Simulation summary

compound; symmetry; case; theory; remark; result
Ir54Ta36N10 in the amorphous state; -; rapidly cooled from the melt, vibrations excluded; LDA + Kubo-Greenwood on PBEsol geometries; "the same calculation in r2SCAN missed its lab check on glasses; a learned potential made the glass"; residual dc resistivity 186 μΩ-cm
initially bare GaN(10-10), after adsorbing 1.0 HBr per nm²; -; 0.99 nm² cell; rev-vdW-DF2//r²SCAN+rVV10; -; shift of the vacuum level from the unmodified surface, relative to the potential deep in the slab 0.40 eV
CHCN on the Co/Si-terminated (110) surface of CoSi2; -; -; rev-vdW-DF2; -; "net atoms-in-molecules (AIM) charge of the adsorbate -1.35 e; adsorption-induced work function shift Δφ for a surface area of 1.21 nm² per adsorbate -0.32 eV; highest adsorbate normal-mode frequency (harmonic approximation) 3045 cm^-1"
(101) surface of α-cristobalite SiO2 with a single-silanol density of 4.9 nm⁻²; -; "O atom (in C6H13O3V; bonded to C and V; accepting an H bond from O) of the adsorbed product of the step O-VO(OiPr)2* + H → O-VO(OiPr)(OCMe2)* + H2 (earlier: VO(OiPr)3 binds at O-H and loses OiPr as iPrOH), at a coverage of 0.61/nm²"; r²SCAN ΔSCF on r²SCAN+rVV10 geometries; "not checked against measurements; the product may have lower forms"; "core-level O 1s binding-energy shift (relative to O bonded to C and V in gaseous VO(OiPr)3) -0.56 eV; initial-state part of the O 1s shift (relative to O bonded to C and V in gaseous VO(OiPr)3) -0.14 eV; final-state (screening) part of the O 1s shift (relative to O bonded to C and V in gaseous VO(OiPr)3) -0.42 eV"
reaction of H2F3⁻(aq) with the low-k SiOCH model cluster Si(CH3)2(OH)-OSiH3 that cleaves the Si–O bond; -; associative pathway, 3 additional explicit waters, etchant concentration 1 mol/L; LC-ωPBE-D3(BJ)/SMD//B3LYP-D4; this method missed its lab check; "ΔG(separated reactants → reactant complex) at 25 °C 24.1 kJ mol⁻¹; ΔG_TS1 relative to the sum of the isolated reactants (Si–F bond making, T = 25 °C) 79.6 kJ mol⁻¹; G(adduct intermediate) − G(separated reactants) at 25 °C 70.5 kJ mol⁻¹; relative Gibbs energy of TS2 (Si-O cleavage and H transfer, 25 °C, separated reactants = 0) 68.6 kJ mol⁻¹; ΔG(separated reactants → product complex) at 25 °C 22.3 kJ mol⁻¹"
unsupported (0001) nanosheet of 7 cation layers taken from the wurtzite polymorph of AlN (P6_3mc); -; p(2×2), +P face capped with 3 OH⁻ and −P face with 3 H⁺, 1 Lu on Al sites per 33 Å², dopants in the top cation layer of the −P face; r²SCAN+rVV10; not checked against measurements; "⟨ECoN⟩ of Lu 3.9; average bond length d_avg at the Lu site 2.077 Å; mean Bader charge qB of lutetium 1.82 e; avg. bond-vector change (far from dopants) 0.00 Å"
monoclinic zirconium(IV) oxide; P21/c, monoclinic; Hf_Zr–Mg_Zr center, charge 0, atom: O with 1 O at 1.49 Å, 1 Mg at 2.06 Å and 1 Zr at 2.22 Å, 2.1 Å from the defect; HSE06 ΔSCF on r²SCAN geometries; such values missed their lab check; "ΔEB(O 1s) relative to the same site in the perfect lattice 2.28 eV; O 1s core-level binding energy shift relative to the average over O sites in the perfect crystal 2.03 eV"
bilayer of WSiGeN4 (N-Si-N-W-N-Ge-N from the bottom) on WSi2N4 in AbBcBbA BcCaCcB stacking; -; stacking listed bottom to top, anions in uppercase, layers strained to a common in-plane lattice constant; HSE06-D3(BJ) on r²SCAN+rVV10 geometries; not checked against measurements; ΔV (top vacuum − bottom vacuum) -419.6 mV
Cl loss from adsorbed SiHCl3 to give SiHCl2* and Cl* on the Ni/Si termination of NiSi(111) after preadsorption of 1.7 CH2CHCH2/nm²; -; simulation cell of 1.16 nm² in the surface plane; optB88-vdW//rev-vdW-DF2; not checked against measurements; reaction energy relative to isolated adsorbed species, without coadsorbate interactions -1.47 eV
non-crystalline In–Ga–Zn oxide with [In]:[Ga]:[Zn] = 2:3:1; -; "Ga atom (bonded to 4 O; 3.64 Å from the defect) at an O vacancy (charge 0; the missing O was bonded to 1 In and 2 Ga; nearest metals In at 1.6 Å, Ga at 1.8 Å, Ga at 2.1 Å, In at 2.9 Å and In at 3.6 Å)"; DFT-r2SCAN; "such values missed their lab check; a learned potential made the glass"; "⁷¹Ga quadrupole coupling constant (C_Q) -14.7 MHz; EFG asymmetry parameter η 0.25"
4H-carborundum; -; Al_Si–F_C center, ground-state structure at each charge state q; DFT-HSE06; not checked against measurements; "lowest eigenvalue of the elastic dipole tensor in charge state 0 (positive for lattice expansion) -2.3 eV; P2 (q = 0), elastic dipole tensor eigenvalue with P1 ≤ P2 ≤ P3 (positive for expansion) 9.1 eV; largest eigenvalue of the defect force-dipole tensor at charge 0 (positive when the defect expands the lattice) 23.4 eV"
hydroxylated monoclinic HfO2(001), with 7.6 bridging OH per nm²; -; "reaction O-H* + O-Sn(NMe2)3* → (O)2Sn(NMe2)2* + HNMe2 (later ligand exchange; following O-H* + Sn(NMe2)4 → O-Sn(NMe2)3* + HNMe2; the grafted Sn is bonded to two O and one OH of the surface), 1.06 nm² cell"; transition-state theory on RPBE//r²SCAN+rVV10; r2SCAN+rVV10 missed its lab check on barriers; "log10 of the barrier-crossing rate constant (k in s⁻¹) at 100 °C 9.3; log10 of the barrier-crossing rate constant (k in s⁻¹) at 200 °C 10.0; log10 of the barrier-crossing rate constant (k in s⁻¹) at 300 °C 10.5; log10 of the barrier-crossing rate constant (k in s⁻¹) at 400 °C 10.8"